First-principles data

With GGA-PBEsol, we obtain for Ti2NbRh3 (110) (P4/mmm, No. 123) (8.2 Å thick) a density of states within about 0.2 eV of the Fermi level of 0.923 states/eV per atom.
With DFT-LDA, we obtain for a (101)-cut slab of tungsten digermanide (thickness: approx. 12 Å) a density of states within about 0.2 eV of the Fermi level of 0.407 states/eV per atom.
Calculations on Au2Zn3 (100) (Fdd2, No. 43) (9.2 Å thick) with AM05 yield a density of states within about 0.2 eV of the Fermi level of 0.301 states/eV per atom.
With HSEsol, we obtain for HfTiN (11-20) (P3m1, No. 156) (12.4 Å thick) a density of states within about 0.2 eV of the Fermi level of 0.434 states/eV per atom.
Calculations on Ba3As (R-3m) with HSE06 hybrid DFT yield a density of states within about 0.2 eV of the Fermi level of 0.748 states/eV per atom and a mean Fermi velocity of 2.908 10⁵ m/s.
With DFT-LDA, we obtain for YFe2BSi (I4mm, No. 107) a density of states within about 0.2 eV of the Fermi level of 0.869 states/eV per atom, a spin polarisation near the Fermi level of -43.24 % and a largest spin moment on one atom of 1.543 μB.
With r2SCAN meta-GGA, we obtain for the (10-10) surface of Ca4RhAu3 (R-3m) (4.3 Å film) (remark: doubtful) a density of states within about 0.2 eV of the Fermi level of 0.445 states/eV per atom.
Calculations on the (110) surface of Ru3B (Cmcm) (13.3 Å film) with HSE06 hybrid DFT yield a density of states within about 0.2 eV of the Fermi level of 0.639 states/eV per atom.